Computed values

SiH2Cl/NbSi2(10-12) (Si termination, N(CH3)2 precoverage 3.9 nm⁻²), slab cell with a surface area of 1.53 nm² | RPBE//rev-vdW-DF2 (remark: the same calculation in rev-vdW-DF2 missed its lab check on clean surfaces) | formation energy taking SiH4(g), HCl(g) and H2(g) as reference states: -0.29 eV | ΔE_ads relative to the clean surface (positive = weaker adsorption): 0.74 eV
near-interface O vacancy in HfO2/GaN(0001), GaN(000-1)/a-HfO2, N face, interface 2, 1.5 Å into a-HfO2, site coordinated by 3 Hf, Fermi energy at the GaN valence-band edge, vs. O2 molecules | r2SCAN (remark: one site in one model; a nearby site is lower; a lower state of another sort isn't counted; the defect moves or rebonds away from this site; a lower structure may be missing; not checked against measurements) | defect formation energy in charge state +2: 4.77 eV